First-principles data

Q: What does DFT-HSE06 give for YZr2Pt2Rh (space group I4mm)?
A: The calculated bandgap is 0.00 eV.

Task: estimate the HSE06+D3 result for Rn (space group No. 194) (at 3 GPa).
Answer: calculated bandgap 5.73 eV

Q: What does r2SCAN+D4 give for Na2Cd2F4BrCl (space group No. 107)?
A: The enthalpy of formation is -2.29 eV atom⁻¹.

Q: What does rev-vdW-DF2+SOC give for CoPt2Cu (space group No. 47)?
A: The magnetization M is 0.62 Bohr magnetons per atom.